Simulation summary

interstitial H in the subsurface of Si-terminated PtSi(011), axis convention b < a < c, 10.1 H atoms per nm² (8 per cell), most weakly bound atom in the most stable site within the top 2.37 Å below the surface, other atoms of the layer left on the surface | rev-vdW-DF2 | signed vertical distance of H above the clean slab's top atoms -2.93 Å | H–Si NN distance 1.63 Å | H–Pt NN distance 1.83 Å | d(H–H) to the nearest other atom of the adlayer 4.26 Å | Bader charge on H -0.39 e
H_Co defect 3.0 Å beneath the Co/Si-terminated (100) surface of CoSi, H against the vacancy wall, formation of the vacancy counted | rev-vdW-DF2 | signed vertical distance of H above the clean slab's top atoms -1.93 Å | displacement Δr of H from its nominal lattice site 1.38 Å | H–Co NN distance 1.59 Å | Bader charge on H -0.17 e | Δr_max (host atoms) 0.19 Å
H in place of one Mo atom 4.6 Å below the Mo(100) surface, H sits at the side of the vacancy, whose formation is included | rev-vdW-DF2 | signed vertical distance of H above the clean slab's top atoms -4.53 Å | displacement Δr of H from its nominal lattice site 1.24 Å | H–Mo NN distance 1.91 Å | Bader charge on H -0.36 e | Δr_max (host atoms) 0.07 Å
stepped Ir(211) with one Ir atom at a depth of 2.2 Å replaced by H, H against the vacancy wall, formation of the vacancy counted | rev-vdW-DF2 (remark: metastable, as the impurity lies lower away from the site) | signed vertical distance of H above the clean slab's top atoms -3.36 Å | displacement Δr of H from its nominal lattice site 1.19 Å | H–Ir NN distance 1.81 Å | Bader charge on H -0.04 e | Δr_max (host atoms) 0.17 Å